Calculated properties

According to PBEsol ΔSCF on r2SCAN+rVV10 geometries, a B atom (in B2H6; bonded to 3 H, and to N of the surface) of reacted B2H6 (rearranged) on clean GaN(10-10) (at a coverage of 1.01/nm²) (remark: its lab check passed, but had no case like this; other products may be lower) has a B 1s core-level binding energy (CLBE, from the surface's pre-adsorption vacuum level, aligned to one measured peak) of 194.74 eV. At the HSE06 level, Te incorporated on the O sublattice in α-Al2O3 (total magnetic moment 1 μB for q = +5 and 0 μB for q = +4, metastable configuration at q = +4) (remark: it has rearranged away from the named sites; an unsure charge correction; such barriers missed their lab check, and real ones can be far lower) shows a classical thermal barrier for hole capture from the 1D configuration-coordinate model, starting charge state +4 of 0.08 eV and a Marcus activation energy for hole capture by the defect in charge state +4 of 0.07 eV. According to r2SCAN, an extra H atom in amorphous W36Si14N50 (in one cell, at the most stable site, with nearby atoms N 1.03, Si 2.23, W 2.63 Å away) (remark: a learned potential made the glass) has a net Bader charge of the hydrogen atom of 0.45 e, a rough estimate of the partial volume of hydrogen of 1.0 Å³ and a Δr_max over all host atoms (found for N) of 0.26 Å. At the HSE06 level, interstitial H near the interface of pseudomorphic Si on Si0.75Ge0.25(001) (4.1 Å into the Si from interface 1, bonded to 2 Si at charge +1, bonded to 1 Si at charge -1) (remark: one site in one model; shallow levels aren't counted) shows a charge state with minimum formation energy at the Si0.75Ge0.25 VBM of 1 e and a stable charge state for the Fermi level at the Si0.75Ge0.25 conduction band minimum of -1 e. According to r2SCAN, Ru at the Rh(111)/TaN(0001) coincidence interface with Ta-terminated WC-type TaN (solute on an Rh site, 3.3 Å from the interface, 1.00 nm²/solute, 16:13 matched surface cells, rotated 13.9°, TaN strained by 1.5%/1.5%) (remark: not checked against measurements; an idealized interface, with no sites tried inside the TaN) has a ΔE_seg (bulk Rh substitutional reference, negative = exothermic segregation) of 0.11 eV. According to optB88-vdW//rev-vdW-DF2, the reaction Si3H8* → SiH3SiH2SiH2* + H* on Si-terminated MnP-type RhSi(011) (axes b < a < c) precovered with 4.4 CH2CHCH2 per nm² (1.58 nm² surface supercell) (remark: not checked against measurements; a bond is so stretched that an adsorbate may be little more than its pieces; the layer rearranges into a higher form than its reference, and a lower one may exist) has a ΔE_rxn (species adsorbed separately) of -0.77 eV. At the RPBE//rev-vdW-DF2 level, the reaction Ir(MeCp)(cod)* + H* → Ir(cod)* + MeCpH* on Ir(100) (MeCpH: 1-methylcyclopentadiene, cod: 1,5-cyclooctadiene) (remark: the path may rise further; only an estimate, as no saddle converged) shows a reaction barrier referenced to the separately adsorbed reactants of 0.18 eV. According to PBE0-D3(BJ) on r2SCAN+rVV10 geometries, the reaction Si-O + HBr → Si-Br + H-O of one molecule with one Si-O bond in silicon oxycarbide (amorphous, 9 at% C, 0 at% H, model formula Si42C10O64) (one site picked for a low-lying product, d(Si–O) = 1.67 Å, ∠Si–O–Si = 133°, attacked Si bound to 4 O, leaving O to 2 Si) (remark: not checked against measurements; the glass is a bond-switching model) has an energy of the pre-reaction complex relative to the gas-phase molecule and the bare glass of -0.56 eV. At the rev-vdW-DF2 on r2SCAN+rVV10 geometries level, the reaction Si-Si + HCl → Si-Cl + H-Si of one molecule with one Si-Si bond in a-Si:H supercell of composition H12Si108 (hydrogen atomic fraction 10%) (one site selected for a low TS, d(Si–Si) = 2.29 Å, neighbors: 4 Si (attacked atom), 4 Si (leaving atom), angles to the bond at the leaving atom = 62°, 111°, 138°) (remark: not checked against measurements; a learned potential made the glass; some cells of the glass have a lower form) shows an energy of the pre-reaction complex relative to the gas-phase molecule and the bare glass of -0.17 eV. At the PBEsol level, polar orthorhombic (Pca21) Hf0.5Zr0.5O2 with Na on 6.25% of the cation sites and compensating vacancies on 4.69% of the O sites (stress-free, one quasi-random Hf15Zr15Na2O61 cell, single domain, axis 1 the long one and 3 along the polarization as counted from fluorite) (remark: not checked against measurements) shows an elastic modulus C11 of 294 GPa, an elastic modulus C22 of 349 GPa, an elastic modulus C33 of 362 GPa, an elastic modulus C23 of 123 GPa, an elastic modulus C13 of 105 GPa and an elastic modulus C12 of 132 GPa. At the PBEsol level, diffusion of the interstitial N along the coincidence interface of RuAl(110) with Ti-terminated TiN(111) (13:21 lattice match, 11.3° rotation, strains of 1.7% and -1.2% in TiN) (remark: the same calculation in r2SCAN missed its lab check; an idealized interface) shows a migration energy barrier in the [001] direction of 2.36 eV, a migration energy barrier in the [1-10] direction of 2.36 eV, a lowest-direction migration energy relative to bulk of 0.57 eV and a migration barrier in the easiest direction minus the bulk's, plus the segregation energy of -1.77 eV. At the ωB97M-V//ωB97X-D3(BJ) level, the gas-phase proton-transfer reaction SiCl4 + HBr → SiBrCl3 + HCl shows a ratio of the Eckart tunneling-corrected to the uncorrected rate constant for the highest TS at 100 °C of 1.1, a ratio of the Eckart tunneling-corrected to the uncorrected rate constant for the highest TS at 200 °C of 1.1, a ratio of the Eckart tunneling-corrected to the uncorrected rate constant for the highest TS at 300 °C of 1 and a ratio of the Eckart tunneling-corrected to the uncorrected rate constant for the highest TS at 400 °C of 1.